Simulation summary

baddeleyite (zirconia), Ca-Cl pair (Ca_Zr–Cl_O), charge 0, spin 1/2, on the O site with 3 Zr at a mean 2.09 Å, about C1 symmetry, nucleus: Zr with 7 O at 2.07 to 2.29 Å and 1 Cl at 2.87 Å, 2.13 Å from the atom with the most spin | PBEsol on HSE06 geometries (remark: this charge is never the stable one; the isotropic part lacks core polarization) | Zr-91 spin-dipolar hyperfine constant A_dip (A∥ = A_iso + 2A_dip) -0.29 MHz
HfZrO4 [Pc], F on O's site next to W on Hf's site, polar orthorhombic phase, Hf and Zr in alternate (001) planes, charge +1, spin 1, on the O site with 2 Hf and 1 Zr at a mean 2.11 Å, about C1 symmetry, nucleus: Zr with 7 O at 2.03 to 2.29 Å, 3.38 Å from the atom with the most spin | r²SCAN on HSE06 geometries (remark: hardly checked against measurements for such a metal; the isotropic part lacks core polarization; in a test radical the isotropic part was over 25% off the all-electron value) | Zr-91 spin-dipolar hyperfine constant A_dip (A∥ = A_iso + 2A_dip) -0.36 MHz